Simulation summary

With PBE0-D3(BJ)//ωB97X-D3(BJ), we obtain for the gas-phase dissociative electron attachment e⁻ + SiBr → Si + Br⁻ (remark: not checked against measurements) a thermochemical threshold Eth(0 K) of 0.54 eV.
Calculations on a self-supporting film (orientation (110), thickness 0.21 nm) of Al1 Ir1 (space group Pm-3m) (1-atomic-layer slab, [001] transport direction, 300 K) with RPBE on rescaled r2SCAN geometries (remark: not checked against measurements) yield a conductance per unit width in the ballistic limit (Fermi energy shifted by -0.2 eV) of 5.17 G₀/nm, a conductance per unit width in the ballistic limit (Fermi energy shifted by -0.1 eV) of 4.94 G₀/nm, a conductance per unit width in the ballistic limit (Fermi energy shifted by +0.1 eV) of 3.95 G₀/nm and a conductance per unit width in the ballistic limit (Fermi energy shifted by +0.2 eV) of 3.49 G₀/nm.
Calculations on the reaction [C2H5O]* + Hf(NMe2)4 → NMe2* + [C2H5O]Hf(NMe2)3 (Hf(NMe2)4 = tetrakis(dimethylamido)hafnium) at a full inhibitor layer of ethanol (bound by EtOH → C2H5O* + ½ H2; 6.7 per nm²) on pristine W(110) (surface cell area 1.48 nm²) with rev-vdW-DF2//r2SCAN+rVV10 (remark: not checked against measurements; the separated products may be too high) yield a ΔEr for non-interacting reactants going to non-interacting products of 0.98 eV.
With HISS, we obtain for an N dangling bond (backed by two Si) with added H near the interface of SiO2 on Si3N4 (model 2) (at a depth of 1.2 Å in amorphous Si3N4 from interface 2) (remark: one site in one model; shallow levels aren't counted; a lower structure may be missing) an only stable charge state within the gap of amorphous Si3N4 of 0.00 e.
Calculations on gaseous TaMe2⁻ (triplet, anion of: dimethyltantalum) with PBE0-D3(BJ)//ωB97X-D3(BJ) (remark: the singlet is spin-contaminated, so the true gap is probably about twice this; a ground state's spin is unsure) yield a ΔE(triplet → singlet) excluding zero-point energy of 0.21 eV.
Calculations on Cu on Si's site in 3C-SiC (space group F-43m) (neutral, 3 unpaired electrons, 1e20 defects/cm³) with HSE06 (partly with r2SCAN force constants) + T-matrix and Boltzmann transport (remark: the same calculation in r2SCAN missed its lab check; leaves out scattering by the defect's spin or reorientation; from a small supercell, whose images affect the defect strongly) yield a mean phonon-defect scattering rate at 2 THz (mass perturbation only) of 0.12 ns⁻¹, a mean phonon-defect scattering rate at 3 THz (mass perturbation only) of 0.72 ns⁻¹, a mean phonon-defect scattering rate at 4 THz (mass perturbation only) of 3.1 ns⁻¹, a mean phonon-defect scattering rate at 6 THz (mass perturbation only) of 47 ns⁻¹, a mean phonon-defect scattering rate at 8 THz (mass perturbation only) of 120 ns⁻¹ and a mean phonon-defect scattering rate at 12 THz (mass perturbation only) of 46 ns⁻¹.
Calculations on the reaction O-Si(nPr)Cl2* + H → O-SiCl2* + C3H8 (ligand's removal by a hydrogen atom; following O-H* + Si(nPr)Cl3 → O-Si(nPr)Cl2* + HCl; the grafted Si is bonded to one O of the surface) on α-cristobalite SiO2(101) surface with a single-silanol density of 4.9 nm⁻² (1.63 nm² supercell) with rev-vdW-DF2//r2SCAN+rVV10 (remark: not checked against measurements) yield an Ea (relative to the adsorbed state) of 0.85 eV, a transition state energy with respect to the isolated reactants of 0.83 eV, an Ea,rev (from an intermediate) of 1.69 eV and an energetic span δE, max(Ej − Ei) with state j after state i, desorption included of 0.85 eV.
With r2SCAN + T-matrix and Boltzmann transport, we obtain for Tl on Si's site in diamond cubic Si (space group Fd-3m) (charge -1, no free-carrier scattering, 1e20 defects/cm³) (remark: this method missed its lab check on dopants that give free carriers) a mean phonon-defect scattering rate at 1 THz (mass perturbation only) of 1.5 ns⁻¹, a mean phonon-defect scattering rate at 1.5 THz (mass perturbation only) of 14 ns⁻¹, a mean phonon-defect scattering rate at 2 THz (mass perturbation only) of 180 ns⁻¹, a mean phonon-defect scattering rate at 3 THz (mass perturbation only) of 140 ns⁻¹, a mean phonon-defect scattering rate at 4 THz (mass perturbation only) of 76 ns⁻¹ and a mean phonon-defect scattering rate at 6 THz (mass perturbation only) of 75 ns⁻¹.
Calculations on Pca2₁ Hf0.5Zr0.5O2 with 6.25% Si on the cation sites (relaxed lattice parameters and positions (zero stress), one Hf15Zr15Si2O64 SQS, no configurational averaging) with DFT (r2SCAN) (remark: not checked against measurements) yield a unit-cell edge length a of 5.320 Å, a b-axis lattice parameter of 5.034 Å and a c-axis lattice parameter of 5.057 Å.
With hybrid DFT (HSE06), we obtain for Tc on Ga's site in β-Ga2O3 (space group C2/m) (in its lowest form at each charge) (remark: the supercell may bias an open shell's anisotropy; not checked against measurements) a Fermi level above EV at which the stable charge state changes between +1 and 0, for a hydrostatic volume change of -1.5% of 3.560 eV, a Fermi level above EV at which the stable charge state changes between +1 and 0, for a hydrostatic volume change of +1.5% of 3.525 eV, a defect level E(+1/0) − Ev, (001) biaxial strain of -2% of 3.610 eV, a defect level E(+1/0) − Ev, (001) biaxial strain of +2% of 3.369 eV, a Fermi level above EV at which the stable charge state changes between +1 and 0, at -1% strain under uniaxial stress along [100] of 3.547 eV and a Fermi level above EV at which the stable charge state changes between +1 and 0, at +1% strain under uniaxial stress along [100] of 3.536 eV.
With ωB97M-V//ωB97X-D3(BJ), we obtain for the gas-phase EI fragmentation of Pd(allyl) giving Pd⁺ + allyl• + 2e⁻ (remark: not checked against measurements) a thermochemical threshold Eth(0 K) of 9.74 eV.
Calculations on a polar o-phase (Pca21) ZrO2 (111) film with 5 layers of metal ions and vacuum on both sides (polar along c, each face carrying 4 × 2 F in place of 4 O per 46 Å²) with PBEsol on r2SCAN+rVV10 geometries (remark: not checked against measurements; includes the effect of the field from its faces' net charge) yield an excess energy normalised to surface area, averaged over both sides, taking the crystal and free HF and H2O at 0 K as zero of -0.775 J m-2, an excess energy over the bulk monoclinic (P21/c) polymorph and free HF and H2O molecules at 0 K of -168.9 meV per cation and a reaction energy ΔEr of the pristine film with HF, releasing H2O, per O replaced by 2 F (negative if favourable) of -1.475 eV.
With optB88-vdW//rev-vdW-DF2, we obtain for the reaction MoCp(CO)2(NO)(g) → Mo(s) + 1/2 C2H4(g) + C2H2(g) + HCN(g) + 3 CO(g) (remark: this method missed its lab check, putting depositions too far uphill) a ΔE_rxn (electronic) of 5.16 eV, a reaction free energy at 200 °C with each gas at 1 bar of 1.45 eV, a reaction free energy at 300 °C with each gas at 1 bar of 0.75 eV and a reaction free energy at 400 °C with each gas at 1 bar of 0.06 eV.
With r2SCAN on r2SCAN+rVV10 geometries, we obtain for reacted CF (split into CO (with O from the slab, on Ru) and F (on Ru)) on 0.25 ML O(hcp)/Ru(0001)-(2×2) (coverage = 0.99/nm2) (remark: other products may be lower) a WF after adsorption of 5.57 eV.
Calculations on Ca-substituted perovskite BaZrO3 (4 Ca on Ba sites per 8 formula units) (one quasirandom cell at its zero-stress lattice parameters, Pm space group, pseudocubic axes ordered a ≤ b ≤ c) with DFT-PBEsol (remark: not checked against measurements; the perovskite cell's tilts and polarity may come from its cation order; includes local shifts around the defects) yield a site-averaged Zr polar displacement δa of 0.037 Å, an average Zr polar off-centering along b of 0.017 Å and a mean polar off-centring of zirconium along the c axis of 0.000 Å.
With r2SCAN+rVV10 on rescaled rev-vdW-DF2 geometries, we obtain for the TaSi2(10-12) slab with one N atom substituted at the Ta site 0.8 Å below its Si-terminated surface (off-site relaxation of N) (remark: the same calculation in rev-vdW-DF2 missed its lab check on pure metals; a host atom moved far off its site; metastable, as a structure with a displaced host atom lies lower) a reaction energy of N-for-Ta substitution by NH3 gas, with 3/2 H2(g) and solid Ta as by-products of 3.23 eV and an energy of the impurity at this site relative to the same kind of site 4.2 Å deep (negative means more stable here) of -2.05 eV.
Calculations on polar orthorhombic Hf0.5Zr0.5O2 (Pca2₁) with N on 6.25% of anion sites, charge-compensated by vacancies on 3.12% of O sites (relaxed lattice parameters and positions (zero stress), one Hf16Zr16O58N4 SQS, no configurational averaging) with r2SCAN+rVV10 yield a CN_eff(O) of 3.4 and a mean interatomic distance from O to its bonded neighbors of 2.137 Å.
Calculations on the reaction cyclo[CH(SiH3)CHCHCHCH]* → (Cp)* + SiH3* on Co/Si-terminated CoSi(100) with rev-vdW-DF2 (remark: this method missed its lab check; it probably has a faster way to split) yield an activation energy (Ea) relative to the adsorbed reactant state of 0.70 eV and a transition-state energy relative to the gas-phase reactant of -1.42 eV.
Calculations on a surface N atom (bonded to 3 H and Si; donating an H bond to I, donating an H bond to N; level with the adsorbate-free surface's top heavy atom) beside reacted HI (split into I (with no bond to the surface) and H (on N)) on β-Si3N4(0001) with 6.0 NH2 and 6.0 NH per nm² (coverage 0.67 per nm²) with PBEsol ΔSCF on r2SCAN+rVV10 geometries (remark: its lab check passed, but had no case like this; other products may be lower) yield a binding energy Eb of the nitrogen 1s level with respect to the vacuum level of the surface without adsorbates (calibrated to one measured line) of 403.89 eV and a N 1s BE shift from the substrate signal of 3.34 eV.
Calculations on O-vacancy defect in low-density a-InGaZnO4 (4.75 g cm⁻³) (simulation cell of 168 atoms, sample ID 1) with HSE06 (relaxed in HSE06) + transition-state theory with r2SCAN prefactors (remark: a learned potential made the glass; not checked against measurements) yield a diffusion activation energy of the defect (charge state +2, 100–400 °C) of 1.58 eV and a log10 D0 (cm²/s), q = +2, 100–400 °C of -1.3.
Calculations on the aqueous oxidation of the Ge-H bond of GeF3-H by peracetic acid (3 further explicit waters, etchant at 1 mol/L, multistep oxidation) with PBE0-D3(BJ)/SMD//B3LYP-D4 (remark: this method missed its lab check; ωB97M-V's barriers for Ge and SiGe are far above those from measured etch rates) yield a free energy of activation ΔG_act (25 °C, max. rise from reactants or any prior minimum) of 91.4 kJ mol⁻¹ and a log10 of the per-bond transition state theory rate in s⁻¹ at 25 °C in 1 M etchant of -3.2.
Calculations on wurtzite GaN with Zn on 12.5% of the cation sites and Sn on 12.5% of the cation sites (stress-free, one quasi-random Ga36Zn6Sn6N48 cell) with DFT (r2SCAN) (remark: not checked against measurements) yield a piezoelectrically stiffened longitudinal sound velocity along the c axis of 7.53 km s⁻¹.
Calculations on an O vacancy holding one H (charge 0; as H on metal; the missing O was bonded to 2 Ga and 2 Zn; nearest metals Zn at 1.8 Å, Zn at 2.2 Å, Ga at 2.7 Å, Ga at 3.1 Å and Ga at 3.4 Å) in amorphous oxide with a metal composition of In:Ga:Zn = 1:3:6 with DFT (r2SCAN) (remark: not checked against measurements; a learned potential made the glass; this form is never the stable one in HSE06) yield a root-mean-square width of the entire electron spin resonance spectrum arising from indium, gallium and hydrogen hyperfine interactions of 86.9 mT, a standard deviation of the full EPR spectrum due to In, Ga and H hyperfine splittings excluding the largest-contributing nucleus of 5.5 mT and a normalized participation ratio of the spin density (~150-atom cell) of 0.044.
Calculations on cyclo[CH2CH2CH2CH2CHCH]* on Co(0001) with optB88-vdW//rev-vdW-DF2 (remark: the same calculation in rev-vdW-DF2 missed its lab check) yield an adsorption energy ΔE_ads (exothermic negative) of -0.99 eV and an E_f (vs. CH4(g), H2(g)) of 4.23 eV.
Calculations on a Zn atom (bonded to 5 O; 3.88 Å from the defect) at an O vacancy (charge +2; the missing O was bonded to 1 In, 1 Ga and 2 Zn; nearest metals Zn at 2.3 Å, Zn at 2.3 Å, Ga at 2.9 Å, Ga at 3.2 Å and In at 3.7 Å) in amorphous oxide with a metal composition of In:Ga:Zn = 4:2:3 with DFT (r2SCAN) (remark: such values missed their lab check; a learned potential made the glass; includes a lasting rearrangement of the glass) yield a ⁶⁷Zn NMR quadrupolar coupling parameter C_Q of 7.1 MHz and an electric-field-gradient (EFG) asymmetry η of 0.87.
With HSE06 on r2SCAN geometries, we obtain for an O atom (bonded to 1 In, 1 Ga and 2 Zn; 2.64 Å from the defect) at an O vacancy holding two H (charge +2; as one H on metal and a hydroxyl; the missing O was bonded to 1 In and 3 Zn; nearest metals Zn at 1.7 Å, Zn at 2.2 Å, Zn at 2.2 Å, In at 2.5 Å and Zn at 3.0 Å) in amorphous In-Ga-Zn oxide (In:Ga:Zn = 2:1:3) (remark: such values missed their lab check; a learned potential made the glass) a ¹⁷O NMR quadrupolar coupling parameter C_Q of 3.41 MHz.
With LAK on r2SCAN geometries, we obtain for an In atom (bonded to 5 O and 1 H; to 6 O without the defect; 2.32 Å from the defect) at an O vacancy holding one H (charge +1; as H on metal; the missing O was bonded to 2 In and 2 Ga; nearest metals Ga at 1.8 Å, Ga at 2.0 Å, In at 2.3 Å, In at 2.4 Å and Ga at 3.4 Å) in amorphous oxide with a metal composition of In:Ga:Zn = 4:1:1 (remark: such values missed their lab check, which had only other elements; a learned potential made the glass) a quadrupole coupling constant C_Q of ¹¹⁵In of 126 MHz.
Calculations on the gas-phase dissociative electron attachment e⁻ + Co(O2CH) → Co⁻ + O2CH with r2SCAN-D4//ωB97X-D3(BJ) (remark: not checked against measurements) yield a thermochemical threshold Eth(0 K) of 2.76 eV.
Calculations on an O atom (bonded to 3 In and 1 Zn; 3.86 Å from the defect) at interstitial H (charge -1; as a hydroxyl; nearest metals Ga at 2.4 Å, In at 2.4 Å, Zn at 2.5 Å, Zn at 2.7 Å and In at 3.1 Å) in amorphous In-Ga-Zn oxide (In:Ga:Zn = 2:2:1) with DFT (r2SCAN) (remark: not checked against measurements; a learned potential made the glass; metals trap two of the electrons, and in HSE06 such forms are almost never as stable as charge +1; includes a lasting rearrangement of the glass; without the cell's charged background, about 0.2 eV higher per unit of positive charge; with the core hole its sign may differ) yield an O 1s binding energy shift in the initial-state approximation, relative to the O mean in the pristine film of -0.74 eV and an initial-state oxygen 1s core-electron binding energy minus that of the same atom without the defect of -0.05 eV.
Calculations on N on O's site in amorphous Ga-Zn oxide (Ga:Zn = 1:1) (at an O site originally bonded to Ga at 1.91 Å, Zn at 1.98 Å, Zn at 2.00 Å, Zn at 2.02 Å, Fermi level at the conduction band minimum, against ½N2 and ½O2) with HISS (remark: a learned potential made the glass; not checked against measurements, and a related check on crystals missed; a single hole may be bound too weakly; one site in one model) yield a charged-state formation energy (q = 0) of 5.02 eV.
With scalar-relativistic PBE0, we obtain for an isolated system of one neutral nitrogen atom and one neutral silicon atom (lowest state found, E(AB) − E(A) − E(B)) (remark: not checked against measurements) a V(r = 0.1 Å) of 7482.2 eV, a V(r = 0.125 Å) of 5256.1 eV, a V(r = 0.2 Å) of 2358.1 eV, a V(r = 0.25 Å) of 1539.9 eV, a V(r = 0.3 Å) of 1038.6 eV and a V(r = 0.35 Å) of 716.7 eV.
Calculations on the reaction cyclo[C(CH)CCCHCH]* → CHC(C)CHCHC* on Si-terminated NiSi2(111) with r2SCAN+rVV10//rev-vdW-DF2 (remark: not checked against measurements; the surface itself rearranges) yield a reaction energy for separately adsorbed reactants and products of 0.88 eV.